r²SCAN on HSE06 geometries gives interstitial H paired with interstitial H in monoclinic ordered Hf$_{0.5}$Zr$_{0.5}$O$_{2}$ (Pc) (polar orthorhombic phase, Hf and Zr in alternate (001) planes, charge -1, spin 1/2, about C1 symmetry, nucleus: Zr with 1 H at 2.10 Å and 7 O at 2.10 to 2.37 Å, with the most spin) (remark: hardly checked against measurements for such a metal; this charge is never the stable one; the orbital term is left out, and may be large; the isotropic part lacks core polarization; in a test radical the isotropic part was over 25% off the all-electron value) an axial ⁹¹Zr hyperfine coupling b (A∥ = a + 2b) of -7.33 MHz. DD-PBE0 on HSE06 geometries gives C on O's site in monoclinic ZrO2 (P21/c) (charge +2, spin 1, on the O site with 3 Zr at a mean 2.09 Å, about C1 symmetry, nucleus: Zr with 6 O at 2.09 to 2.26 Å and 1 C at 2.37 Å, 2.37 Å from the atom with the most spin) (remark: this charge is never the stable one; the ground state is unsure; the isotropic part lacks core polarization) an axial ⁹¹Zr hyperfine coupling b (A∥ = a + 2b) of -6.45 MHz. r²SCAN on HSE06 geometries gives a Si-site vacancy in zircon-type ZrSiO$_{4}$ (charge -1, spin 1/2, about C1 symmetry, nucleus: Zr with 8 O at 1.98 to 2.39 Å, 3.21 Å from the atom with the most spin) (remark: the state is in doubt; the isotropic part lacks core polarization; in a test radical the isotropic part was over 25% off the all-electron value) an axial ⁹¹Zr hyperfine coupling b (A∥ = a + 2b) of 0.15 MHz.